DFT results

| Formula | System | Theory | Remark | Initial-state W 4f binding-energy shift caused by the defect (mean over 2 atoms 1.9 Å from the defect's centre) [eV] | Initial-state W 4f binding-energy shift caused by the defect (one atom 2.0 Å from the defect's centre) [eV] | Initial-state W 4f binding-energy shift caused by the defect (one atom 2.2 Å from the defect's centre) [eV] | Initial-state W 4f binding-energy shift caused by the defect (one atom 2.3 Å from the defect's centre) [eV] | Initial-state W 4f binding-energy shift caused by the defect (one atom 3.0 Å from the defect's centre) [eV] | Initial-state W 4f binding-energy shift caused by the defect (mean over 2 atoms 3.3 Å from the defect's centre) [eV] |
|---|---|---|---|---|---|---|---|---|---|
| monoclinic HfO<sub>2</sub>(010) sandwiched between W(110) electrodes | interstitial O (2.5 Å into the electrode from the electrode's outer plane; nearest its centre are O at 0.0 Å, W at 1.9 Å and W at 1.9 Å) in a stack | PBEsol on r2SCAN geometries | atoms' shifts narrowly missed their lab check; one small model of the interface | 0.07 | 0.29 | 0.39 | 0.34 | -0.09 | 0.00 |